DFT results

| Crystal | Space group | Method | K0 [GPa] |
|---|---|---|---|
| Co4RhNb | F-43m, No. 216 | PET-OMat-S (machine-learned potential) | 196 |
| In2Ga3P3Bi2 | R3m, No. 160 | GGA-PBEsol | 55 |
| InCu2Mg4 | R-3m, No. 166 | PET-MAD-S 1.6 (machine-learned potential) | 51 |
| Cu2GaAlTe4 | I-4 | MACE-MPA-0 (machine-learned potential) | 49 |
| Lu2Sc3AgSe8 | R3m | MACE-MPA-0 (machine-learned potential) | 53 |
| Zr2HfMg3N6 | C2/m, No. 12 | MACE-MPA-0 (machine-learned potential) | 164 |
| RbAgSiF6 | P312 | PET-MAD-S 1.6 (machine-learned potential) | 28 |
| Ni3CoScMg | R3m, No. 160 | PET-OMat-S (machine-learned potential) | 130 |
| Mg3Co2Nb3 | P-62m, No. 189 | GGA-PBEsol | 130 |
| GaSbSe4 | P-42c, No. 112 | optB88-vdW | 16 |
| AlPt2MgSr | I-4m2, No. 119 | HSE | 86 |
| ZnPbRb2F6 | Fm-3m, No. 225 | GGA-PBEsol | 60 |
| InAgCa2 | Fm-3m, No. 225 | GGA-PBEsol | 41 |
| SnPdCu2 | P4/mmm, No. 123 | PET-OMAD-S (machine-learned potential) | 133 |
| MgNi2Nb | P4/mmm, No. 123 | SevenNet-0 (machine-learned potential) | 163 |
| LiTl4Br3I2 | C2/m | HSE | 10 |